{"compound": "freestanding 6-cation-layer (100) slab cleaved from bulk C2/m β-Ga2O3", "system": "indexed on a 12.2 × 3.0 × 5.8 Å cell, 2×1 cell, bare, doped with 1 Mg for Ga and 1 interstitial H per 35 Å² cell, dopants in the middle layers", "method": "one-shot HSE06 on r2SCAN+rVV10 orbitals and geometries", "remark": "not checked against measurements; the k-mesh can miss a band edge", "IP (surface with the higher vacuum level) [eV]": 8.14, "IP (surface with the lower vacuum level) [eV]": 7.96, "χ (face with higher E_vac) [eV]": 4.23, "E_EA on the low-vacuum-level side of the slab [eV]": 4.05, "computed band gap E_g (counting any surface states) [eV]": 3.91}
{"compound": "α-cristobalite SiO2(101) with 4.9 single silanols per nm²", "system": "reaction O-GeF3* + H2O → O-GeF2(OH)* + HF (co-reactant's ligand exchange; following O-H* + GeF4 → O-GeF3* + HF; the grafted Ge is bonded to one O of the surface), 1.63 nm² cell", "method": "HSE06-D3(BJ)//r2SCAN+rVV10 with a ωB97M-V cluster correction", "remark": "not checked against measurements", "ΔE_ads of the pre-reaction complex (negative when bound) [eV]": -0.72, "ΔE_rxn (separated reactants → separated products) [eV]": -0.03, "ΔE (separated reactants → adsorbed products, before desorption) [eV]": -0.66, "desorption energy E_des of the gaseous product [eV]": 0.63}
{"compound": "interstitial Ir in amorphous Zn2SiO4", "system": "charge 0, mean over cells", "method": "r²SCAN", "remark": "a learned potential made the glass; charge or spin leaves the guest in some cells", "QTAIM charge of Ir at the start of migration [e]": 0.39, "M_tot at the migration IS [μB]": 1, "Ir nearest-neighbor distance before migration [Å]": 1.98, "deformation energy of the glass, initial site of the hop [eV]": 3.09}
{"compound": "Cu", "space_group": "Fm-3m", "system": "randomly placed Ir atoms on Cu sites, 2.9 per 100 lattice sites", "method": "PBEsol", "typical Ir–Ir nearest-neighbor distance [Å]": 3.97, "typical interatomic distance from iridium to the closest copper atom [Å]": 2.54, "typical Cu–Cu nearest-neighbor distance [Å]": 2.50}
{"compound": "YAG (YAG)", "system": "Cu_Al center, on the 16a site with 6 O neighbours at a mean 1.92 Å", "method": "r2SCAN with HSE06 band edges", "remark": "less sure for a partly filled d or f shell; the carriers may be the host's own; a charge may not be stable; the host's gap may be too narrow; this method missed its lab check", "double donor level (2+/+) above E_v [eV]": 0.57, "double donor level (2+/+) below E_c [eV]": 5.68}
{"compound": "tantalum (Ta)", "space_group": "Im-3m", "system": "interstitial N at the 1/2⟨111⟩ edge dislocation, Burgers vector 1/2⟨111⟩, line along ⟨112⟩, glide plane (110), one defect per 8.0 Å of line", "method": "PBEsol", "distance between N and its closest neighboring atom at the core [Å]": 2.09, "Löwdin Q(N), core site [e]": -0.59, "core-centre distance of the minimum-energy site [Å]": 3.1, "excess Voronoi volume of its most stable site in the clean dislocation core [%]": 2.5}
{"compound": "H-terminated Ge(111) (one H per surface Ge atom)", "system": "gain peak (mostly the Ge-H stretch of GeH bonded to three Ge; the lower in wavenumber of 2 such) in the infrared difference spectrum (after less before, reacting groups only, field normal to the surface, 20 cm-1 line width) of the step Ge-H* + SiMe3(NMe2) → Ge-SiMe3* + HNMe2, 1.2 nm² cell", "method": "r2SCAN+rVV10", "remark": "not checked against measurements; the product may have lower forms", "IR intensity gain per cell, expressed as a single line of equal peak height [km/mol]": 40}
{"compound": "fluorinated α-Al2O3(0001), with 15.3 F per nm²", "system": "ligand transfer F* + SnCl4 → Cl* + SnFCl3, which hands Cl to a top Al atom (originally bonded to 3 O and 3 F), 1.37 nm² cell", "method": "HSE06-D3(BJ)//r2SCAN+rVV10", "remark": "not checked against measurements; a surface atom is also pulled from its site; the product has a lower form", "ΔE_rxn (separated reactants → separated products) [eV]": 3.13, "desorption energy (E_des) of the gas-phase product [eV]": 1.03}
{"compound": "lithium and hafnium co-doped AlN, hexagonal BN-like polymorph with planarity enforced, 12.5% and 25% of cation sites respectively", "system": "stress-free, one quasi-random Al30Hf12Li6N48 cell", "method": "HSE06 on r2SCAN+rVV10 geometries", "remark": "not checked against measurements", "ΔE relative to wurtzite [meV per formula unit]": 30.3}
{"compound": "wurtzite AlN", "space_group": "P63mc", "system": "Li on Al's site next to interstitial H, charge +1, spin 1, about Cs symmetry, nucleus: H with 1 N at 1.02 Å and 1 Li at 1.91 Å, part of the defect, 2.75 Å from the atom with the most spin", "method": "HSE06", "remark": "the ground state is unsure", "smallest-magnitude principal value of the ¹H hyperfine tensor [MHz]": 1.14, "middle principal ¹H HFC value by magnitude [MHz]": -1.67, "largest-magnitude principal value of the ¹H hyperfine tensor [MHz]": 4.66}
{"compound": "Al(N(CH3)2)2I adsorbed on Al/Cu-terminated θ-CuAl2(101)", "method": "optB88-vdW//rev-vdW-DF2", "remark": "the same calculation in rev-vdW-DF2 missed its lab check on binding energies", "harmonic Gibbs free energy of adsorption at 10 Pa and 200 °C [eV]": -0.98, "harmonic Gibbs free energy of adsorption at 10 Pa and 300 °C [eV]": -0.65, "harmonic Gibbs free energy of adsorption at 10 Pa and 400 °C [eV]": -0.33}
{"compound": "monoclinic P21/c ZrO2 co-doped with Y (3.12%) and V (3.12%) on the cation sublattice", "system": "stress-free, one quasi-random Zr30YVO64 cell", "method": "HSE06 on r2SCAN+rVV10 geometries", "remark": "not checked against measurements", "energy above the polar orthorhombic phase (Pca2_1) [meV per formula unit]": -52.3}
{"compound": "interstitial H near the interface of monoclinic ZrO2(001) on amorphous SiO2", "system": "1.5 Å into the amorphous SiO2 from interface 1, bonded to 1 O at charge +1, bonded to 1 Si at charge -1, Fermi level at the VBM of monoclinic ZrO2, against H2 molecules", "method": "HISS", "remark": "one site in one model; includes a wider rearrangement of the stack; not checked against measurements", "formation energy for a defect charge of -1 [eV]": 5.30}
{"compound": "reaction Sc(cyclo[CCHCHCHCH])(Me-amd)(Cp)* → Sc(Me-amd)(Cp)* + cyclo[CCHCHCHCH]* on Sc/Si-terminated ScSi(010) (axes c < a < b)", "system": "Me-amd: N,N'-dimethylacetamidinate", "method": "harmonic transition-state theory on optB88-vdW//rev-vdW-DF2", "remark": "the same calculation in rev-vdW-DF2 missed its lab check on barriers; an adsorbate's ring lies on the surface, and has nearly left its metal; the saddle is mainly another motion than the bond's breaking", "log10 of the rate constant of the forward reaction in s⁻¹ at 200 °C": 10.8, "log10 of the rate constant of the forward reaction in s⁻¹ at 300 °C": 11.2, "log10 of the rate constant of the forward reaction in s⁻¹ at 400 °C": 11.5}
{"compound": "AlN in the NaCl (B1) structure containing 16.7% beryllium and 16.7% silicon on the metal sites", "system": "stress-free, one quasi-random Al32Be8Si8N48 cell", "method": "r2SCAN+rVV10", "cell volume per cation [Å^3]": 15.73}
{"compound": "A-type lanthanum oxide", "system": "Sc_La center, net spin 1 μB at charge +1 and 0 μB at charge 0", "method": "HSE06", "remark": "the host itself traps this carrier about as well", "donor level (+/0) above E_v [eV]": 0.58, "donor level (+/0) below E_c [eV]": 4.66}
{"compound": "antimony-doped anatase TiO2 (I41/amd), 6.25% Ti-site substitution, 1.8×10²¹ cm⁻³", "system": "periodic array of neutral dopants, at the undoped r2SCAN lattice, no spin-orbit coupling", "method": "LAK on r2SCAN geometries", "remark": "the same calculation in HSE06 missed its lab check", "optical effective mass of the conduction electrons [m_0]": 1.17, "Drude plasma frequency [eV]": 1.47}
{"compound": "reaction Ir(EtCp)(cod)* → Ir(cyclo[CCH2CH2CHCHCH2CH2CH])(EtCp)* + H* on Ir(100)", "system": "cod: 1,5-cyclooctadiene", "method": "harmonic transition-state theory on r2SCAN+rVV10//rev-vdW-DF2", "remark": "the same calculation in rev-vdW-DF2 missed its lab check on barriers", "log10 of the rate constant of the forward reaction in s⁻¹ at 200 °C": 8.5, "log10 of the rate constant of the forward reaction in s⁻¹ at 300 °C": 9.4, "log10 of the rate constant of the forward reaction in s⁻¹ at 400 °C": 10.0, "log10 of the reaction probability per gas-surface collision at 300 °C": 0.0}
{"compound": "aqueous-phase scission of the scandium–nitrogen bond in Sc(OH)2(H2O)-NHSc(OH)2(H2O) (a molecular model for ScN) by H3PO4", "system": "3 further explicit waters, etchant at 1 mol/L, a path on which the metal first binds the new group", "method": "ωB97M-V/C-PCM//B3LYP-D4", "remark": "this method missed its lab check; includes the metal's uptake of water; the metal may hold too few waters; forms with a further bridge, which can be much lower, were left out", "reactant-complex free energy at 25 °C, referenced to the free reactants [kJ/mol]": -120.9, "Gibbs free energy of the first transition state (Sc-O bond formation) relative to the separated reactants at 25 °C [kJ/mol]": -120.2, "ΔG of the intermediate vs. separated reactants (bond intact, new ligand other than H2O on the metal, 25 °C) [kJ/mol]": -170.5, "relative Gibbs energy of TS2 (Sc-N cleavage and H transfer, 25 °C, separated reactants = 0) [kJ/mol]": -105.4}
{"compound": "the aqueous cleavage of the Si-O bond of Si(OH)3-OCH3 (a cluster model of deposited SiO2) by H3PO4", "system": "3 further explicit waters, etchant at 1 mol/L, associative path", "method": "ωB97M-V/SMD//B3LYP-D4", "remark": "this method missed its lab check", "electronic energy of the post-reaction complex with respect to the separated reactants [kJ/mol]": -58.9}
{"compound": "hafnium oxide (HfO2)", "space_group": "Pca21", "system": "nearest-neighbor N_O–Sc_Hf pair, charge +3, spin 1/2, on the O site with 3 Hf at a mean 2.10 Å, about C1 symmetry, nucleus: Sc with 6 O at 1.96 to 2.27 Å and 1 N at 2.29 Å, part of the defect, 2.29 Å from the atom with the most spin", "method": "r2SCAN on HSE06 geometries", "remark": "not checked against measurements; the electron may be partly the host's own", "scandium-45 quadrupole coupling constant (QCC) [MHz]": -32.6}
{"compound": "TaN(100) (cubic, clean, distorted)", "system": "surface Ta atom (bonded to 5 N, and to Cl of the adsorbate; 0.5 Å below the adsorbate-free surface's top heavy atom) beside adsorbed atomic Cl, coverage 0.65 per nm²", "method": "r2SCAN ΔSCF on r2SCAN+rVV10 geometries", "remark": "its lab check passed, but had no case like this; the thin slab distorts; the surface is metastable, as it has a lower form; the slab is probably too thin, so it may be 0.4 eV off", "binding energy offset of the tantalum 4f7/2 photoemission peak from the substrate's own peak [eV]": 0.04, "initial-state Ta 4f7/2 chemical shift referenced to the substrate signal [eV]": -0.07, "relaxation contribution to the Ta 4f7/2 chemical shift with respect to the substrate peak [eV]": 0.11}
{"compound": "an adlayer of atomic N on Al-terminated Ni2Al3(10-11)", "system": "1.21 nm² cell", "method": "r2SCAN+rVV10//rev-vdW-DF2", "remark": "not checked against measurements; lies above a mixture of thinner and denser layers in rev-vdW-DF2", "integral formation energy per adsorbate at 6.6 nm⁻², referred to gaseous N2 [eV]": -1.81, "integral formation energy per adsorbate at 8.3 nm⁻², referred to gaseous N2 [eV]": -1.65}
{"compound": "the reaction AlH2(Cp)* → AlH2* + (Cp)* on Al-terminated D023-ZrAl3(110)", "method": "RPBE//rev-vdW-DF2", "reaction barrier measured from the adsorbed reactant [eV]": 0.59, "transition-state energy referenced to the vapour-phase reactant [eV]": -0.97}
{"compound": "hydroxylated w-ZnO(10-10), 3.0 OH_t + 3.0 OH_b + 3.0 H2O per nm²", "system": "C atom (in C4H10AlO; bonded to H, O and 2 C) of the adsorbed product of the step O-H* + AlMe2(OiPr) → O-AlMe(OiPr)* + CH4, coverage 0.75 per nm²", "method": "r2SCAN ΔSCF on r2SCAN+rVV10 geometries", "remark": "its lab check passed, but had no case like this; the product may have lower forms", "C 1s binding energy (referenced to the vacuum level of the adsorbate-free surface, calibrated to one measured line) [eV]": 290.94}
{"compound": "Si–O cleavage reaction Si(CH3)(OH)2–OSi(OH)3 + HF + H3PO4 in water (cluster model of low-k OSG)", "system": "3 further explicit waters, etchant at 1 mol/L, its parts already together, associative path", "method": "LC-ωPBE-D3(BJ)/SMD//B3LYP-D4", "remark": "this method missed its lab check; the change with temperature is unreliable", "base-10 logarithm of the per-bond Eyring rate in s⁻¹ at 80 °C and a pre-associated etchant concentration of 1 mol L⁻¹": 0.8, "base-10 logarithm of the per-bond Eyring rate in s⁻¹ at 160 °C and a pre-associated etchant concentration of 1 mol L⁻¹": 0.7}
{"compound": "SiH2I2 adsorbed on Ru/Si-terminated CsCl-type RuSi(110) precovered with 3.1 PF3 per nm²", "system": "0.97 nm² cell", "method": "optB88-vdW//rev-vdW-DF2", "remark": "the same calculation in rev-vdW-DF2 missed its lab check on clean surfaces; it may split as it lands", "binding energy to the surface (negative if bound) [eV]": -0.80, "ΔE_ads relative to the clean surface (positive = weaker adsorption) [eV]": 0.92}
{"compound": "MoCl4* on CO-precovered Mo(321), 7.2 CO nm⁻²", "system": "1.11 nm² cell", "method": "rev-vdW-DF2", "remark": "the layer rearranges into a higher form than its reference, and a lower one may exist", "shortest bond between an Mo atom of the adsorbate and an Mo atom of the surface [Å]": 2.50, "nearest surface Mo distance from adsorbate Cl [Å]": 2.48, "maximum Mo-Cl bond length within the adsorbate [Å]": 2.44}
{"compound": "adsorbate-free Co(0001) surface", "system": "ordered monolayer of the phosphonic acid C12H11O3P (R-PO(OH)2 → RPO3H* + ½ H2, R = biphenyl-4-yl), 3.81 molecules per nm², 2 per cell", "method": "BEEF-vdW on rev-vdW-DF2 geometries", "remark": "not checked against measurements", "energy change per molecule on reaction of the gas with the uncoated surface (negative if energy is released) [eV]": -1.67, "substrate workfunction (WF) before SAM deposition [eV]": 5.14}
{"compound": "amorphous Ga-Zn-O with Ga:Zn = 5:1", "system": "O atom (bonded to 3 Ga at 1.85 to 1.93 Å), defect-free, quenched sample 7", "method": "r²SCAN", "remark": "such values missed their lab check; a learned potential made the glass", "C_Q (e²qQ/h) of ¹⁷O [MHz]": 5.00, "asymmetry parameter of the nuclear quadrupole interaction": 0.36}
{"compound": "amorphous mixed oxide of indium, gallium and zinc in the atomic proportions 5:1:3", "system": "O atom (neighbours Zn at 2.11 Å (which has 5 O), In at 2.11 Å (5 O), Zn at 2.12 Å (5 O), In at 2.21 Å (6 O)), defect-free, quenched sample 5, 1 eV broadening, energy scale calibrated to ZnO's measured peak", "method": "r2SCAN with a full core hole", "remark": "not checked against measurements; a learned potential made the glass", "peak absorption cross section at the oxygen K edge (1st peak out of 3) [Mb]": 0.88, "O K-edge absorption cross section at the 2nd of 3 peaks [Mb]": 0.74, "σ_abs at the 3rd of 3 O K-edge peaks [Mb]": 0.39}
{"compound": "amorphous mixed oxide of indium, gallium and zinc in the atomic proportions 1:4:1", "system": "O atom (bonded to 1 In and 2 Ga; 2.83 Å from the defect) at an O vacancy (charge 0; the missing O was bonded to 3 Ga; nearest metals Ga at 1.4 Å, Ga at 1.7 Å, Ga at 2.4 Å, Ga at 3.5 Å and In at 3.6 Å)", "method": "r²SCAN", "remark": "such values missed their lab check; a learned potential made the glass", "C_Q (e²qQ/h) of ¹⁷O [MHz]": 4.46, "asymmetry parameter of the nuclear quadrupole interaction": 0.32}